formula; space group; functional; remark; E_f [eV per atom]
HfZrCo2Pd2Zn2; P-4m2, tetragonal; DFT (r2SCAN); doubtful: it includes the strain energy of another functional's geometry; -0.39
Sc6Ni3Zn3BC2; C2/m, monoclinic; PET-OMat-S (machine-learned potential); -; -0.38
Mg2La2Pt3; R-3m; PET-OMat-S (machine-learned potential); -; -0.87
HfZrMoSe6; R3, rhombohedral; r2SCAN+D3(BJ); -; -1.17
Si2HCl5; P21/c, monoclinic; DFT (LDA); doubtful: it includes the strain energy of another functional's geometry; -1.07
Ni2FeAl; Fm-3m; TM; -; -0.32
Ta2In3; P4/m; MACE-MPA-0 (machine-learned potential); -; 0.27
LiNbPt2; P4/mmm, tetragonal; RPA@r2SCAN; doubtful: it includes the strain energy of another functional's geometry; -0.63
FrRb2VTe4; I-42m, tetragonal; LAK; doubtful: it includes the strain energy of another functional's geometry; -0.83
TaWCo4; P-3m1, trigonal; PET-OMat-S (machine-learned potential); -; -0.11
Sr2Au6Sn; C2/m; DFT (PBEsol); -; -0.51
NbRu2Al3; P4/mmm, tetragonal; DFT (PBEsol); -; -0.53